Task: estimate the GGA-PBE result for HfZrO4 in P21/m, monoclinic (+2.25% shear, axes [100] and [010]).
Answer: ΔE vs. the undeformed cell 1.000 meV/atom and shear stress 1.248 GPa

Task: estimate the DFT-LDA result for Li2ZnSnS4 in I-42m (-1.5% uniaxial strain along [100]).
Answer: ΔE vs. the undeformed cell 0.406 meV/atom and σ (uniaxial, tension positive) -0.431 GPa

Task: estimate the DFT-LDA result for CsRbCl2 in P-3m1, trigonal ((0001) in-plane biaxial strain of +2%).
Answer: ΔE vs. the undeformed cell 2.328 meV/atom and average of the two in-plane principal stresses (tension taken as positive) 0.530 GPa

Q: What does rigid-ion Morse (force field) give for Ba2CaTi3O9 in Amm2, orthorhombic ((001) in-plane biaxial strain of -1.5%) (remark: doubtful)?
A: The ΔE vs. the undeformed cell is 6.206 meV/atom and the average of the two in-plane principal stresses (tension taken as positive) is -5.489 GPa.

Task: estimate the r²SCAN result for Na2Si2O5 in P4/mmm, tetragonal ((100) in-plane biaxial strain of +0.5%).
Answer: ΔE vs. the undeformed cell -0.197 meV/atom and average of the two in-plane principal stresses (tension taken as positive) -0.848 GPa

Task: estimate the PET-OMat-S (machine-learned potential) result for Sn2S3Se in Ima2, orthorhombic ((001) in-plane biaxial strain of -1%).
Answer: ΔE vs. the undeformed cell 1.320 meV/atom and average of the two in-plane principal stresses (tension taken as positive) -0.842 GPa

Q: What does PET-MAD-S 1.6 (machine-learned potential) give for rutile SnO2 in P42/mnm, tetragonal (ε_biax = +1.5% in the (001) plane, all other strains zero)?
A: The ΔE vs. the undeformed cell is 6.728 meV/atom and the average of the two in-plane principal stresses (tension taken as positive) is 5.697 GPa.

Q: What does MACE-MPA-0 (machine-learned potential) give for Ti3TaSi4 in Pmmm (-3.6% uniaxial strain along [001], other dimensions held)?
A: The ΔE vs. the undeformed cell is 16.82 meV/atom and the σ (uniaxial, tension positive) is -10.51 GPa.